DFT results

compound	space group	functional	result
Rb2TaNiS4	Fddd	HSE	calculated Eg (direct) 2.56 eV; calculated band gap including spin-orbit coupling 2.55 eV
monoclinic Rb3Ba2PaO6	C2/m, No. 12	HSE	calculated Eg (direct) 4.69 eV; calculated band gap including spin-orbit coupling 4.34 eV; calculated smallest direct gap including spin–orbit coupling (SOC) 4.46 eV